Calculated properties

When U₂Co₃Ge (P6₃/mmc, #194) is calculated with DFT-r2SCAN (remark: the magnetic order is undecided), the total magnetic moment per atom is 0.0 μB/atom. We ran DFT-r2SCAN on cubic Hf3N4 (I-43d) and found that its total magnetic moment per atom is 0.0 μB/atom.